We ran MACE-MPA-0 (machine-learned potential) on cubic FeRuNi2 [Fm-3m] (remark: not the ground state) and found that its E_f is 0.23 eV/atom.

In the lab, Na3Bi (P63/mmc) shows a formation enthalpy of -190.5 kJ/mol, or -0.4936 eV/atom. We ran PET-MAD-S 1.6 (machine-learned potential) on Na3Bi [Fm-3m] and found that its E_f is -0.49 eV/atom.

When triclinic SrFe2P4O14 [P-1] (FM state) is calculated with SCAN (remark: doubtful: it includes the strain energy of another functional's geometry), the E_f is -2.47 eV/atom.

When PbAl2HfO6 [P4/mmm] is calculated with MACE-MPA-0 (machine-learned potential), the E_f is -2.62 eV/atom.

We ran RPBE on monoclinic PbPtCo2O4 [P2/m] (remark: doubtful: it includes the strain energy of another functional's geometry) and found that its E_f is -0.67 eV/atom.

When rhombohedral Zr2Si3C5 [R3m] is calculated with SCAN (remark: doubtful: it includes the strain energy of another functional's geometry), the E_f is -0.15 eV/atom.

When cubic Nb3Fe2CoB [Fd-3m] is calculated with DFT (PBE), the E_f is -0.16 eV/atom.

When trigonal PbSiGe2 [P3m1] is calculated with PET-OMat-S (machine-learned potential), the E_f is 0.24 eV/atom.

We ran r2SCAN+D3(BJ)-ATM on orthorhombic In4PAs3 [Cmm2] and found that its E_f is -0.37 eV/atom.

We ran DFT (PBE) on tetragonal Co3Cu [I4/mmm] and found that its E_f is 0.12 eV/atom.

When tetragonal Pb3ZrPtS7 [I4mm] is calculated with DFT (PBE) (remark: doubtful: it includes the strain energy of another functional's geometry), the E_f is -0.49 eV/atom.

When hexagonal Nb2Co3Ga [P6_3/mmc] is calculated with DFT (PBE), the E_f is -0.25 eV/atom.

We ran DFT-LDA on ZrTiS4 [P-4m2] and found that its E_f is -1.43 eV/atom.

When cubic Sr2RuBiO6 [Fm-3m] is calculated with RPBE (remark: not the ground state; doubtful: it includes the strain energy of another functional's geometry), the E_f is -1.65 eV/atom.

We ran DFT (PBE) on cubic BaCaMgTeO6 [F-43m] and found that its E_f is -2.22 eV/atom.

When MgZnO2 [Cm] is calculated with DFT (PBE), the E_f is -2.06 eV/atom.